Computed values

Crystal	Symmetry	Case	Functional	Theoretical smallest valence-to-conduction band gap at the same k-point [eV]
O3-NaCoO2	R-3m	-	GW (G₀W₀@PBE)	2.006
Cd4S3Se	Amm2	+3% uniaxial strain along [010], other dimensions held	PBE	0.673
MgY2GeO6	P4/mmm	-	B3LYP	4.959
LiBiI4	C2/m	-	HSE06@PBE	2.845